r2SCAN+rVV10 run on Au1 Ca1 Sc1 Te3 in P21/m finished: ΔE(VB1–VB2) = 0.37 eV
r2SCAN+rVV10 run on ordered Cd0.75Zn0.25Se in P-43m finished: ΔE(VB1–VB2) = 0.00 eV
r2SCAN run on Ca2 O5 S1 in C2/m finished: ΔE(VB1–VB2) = 0.77 eV
r2SCAN+rVV10 run on K2 Pd3 Te4 in Fmmm finished: ΔE(VB1–VB2) = 0.65 eV
r2SCAN run on ordered Cs0.5Na0.5H in P4/nmm finished: ΔE(VB1–VB2) = 0.81 eV
r2SCAN run on Al1 Cu1 Se4 Zn2 in I-42m finished: ΔE(VB1–VB2) = 0.05 eV
r2SCAN run on NdAl3(BO3)4 in R32 finished: ΔE(VB1–VB2) = 0.14 eV
r2SCAN run on half-Heusler TiNiSi finished: ΔE(VB1–VB2) = 0.00 eV
r2SCAN+U run on Ce1 Cl5 Fr1 in Immm finished: ΔE(VB1–VB2) = 0.14 eV
r2SCAN+rVV10 run on C26H26N2S4 in P1 finished: ΔE(VB1–VB2) = 1.32 eV
r2SCAN run on K1 Lu1 O2 in R-3m finished: ΔE(VB1–VB2) = 0.00 eV
r2SCAN run on Ba6 Ge2 O1 in P21/c finished: ΔE(VB1–VB2) = 0.00 eV
r2SCAN run on B12 Ba1 Sn1 in Fm-3m finished: ΔE(VB1–VB2) = 1.00 eV
r2SCAN+rVV10 run on Ce2 Cs2 S6 Sn1 in C2/m finished: ΔE(VB1–VB2) = 1.16 eV
r2SCAN run on Ba2 Ca1 O6 U1 in P21/c finished: ΔE(VB1–VB2) = 0.00 eV
r2SCAN+rVV10 run on C14H28N2O6 in P-1 finished: ΔE(VB1–VB2) = 0.03 eV
r2SCAN+rVV10 run on Cl5 Cs2 Cu1 in I4mm finished: ΔE(VB1–VB2) = 0.33 eV
r2SCAN run on Ce1 F1 N1 in R-3m finished: ΔE(VB1–VB2) = 1.06 eV
r2SCAN+rVV10 run on Ba1 Bi1 Li3 Sb2 Sr2 in Amm2 finished: ΔE(VB1–VB2) = 0.00 eV
r2SCAN+rVV10 run on Mo2 O11 V2 in R-3m finished: ΔE(VB1–VB2) = 0.02 eV
r2SCAN run on Ga2 O9 Pr4 in P21/c finished: ΔE(VB1–VB2) = 0.00 eV
r2SCAN run on marcasite FeS2 in Pnnm finished: ΔE(VB1–VB2) = 0.08 eV
r2SCAN run on K3PrDy2O6 in C2/m finished: ΔE(VB1–VB2) = 0.00 eV
r2SCAN run on thorium(IV) nitride in R-3m finished: ΔE(VB1–VB2) = 0.52 eV
r2SCAN run on Li4 S8 Tb1 Y3 in R-3m finished: ΔE(VB1–VB2) = 0.07 eV
r2SCAN+rVV10 run on Br2 Tl1 in Pnna finished: ΔE(VB1–VB2) = 0.00 eV
r2SCAN run on O6 Pb1 U1 Zr1 in P-31c finished: ΔE(VB1–VB2) = 0.74 eV
r2SCAN run on langasite-type La3Ga5ZrO14 finished: ΔE(VB1–VB2) = 0.00 eV
r2SCAN run on O5 Sr1 Ti2 in Cmcm finished: ΔE(VB1–VB2) = 0.41 eV
r2SCAN+rVV10 run on Cl3 Cs1 Zn1 in C2/m finished: ΔE(VB1–VB2) = 0.09 eV
r2SCAN+rVV10 run on magnesium thioaluminate in R-3m finished: ΔE(VB1–VB2) = 0.00 eV
r2SCAN+rVV10 run on Cs1 La1 Te2 in R-3m finished: ΔE(VB1–VB2) = 0.00 eV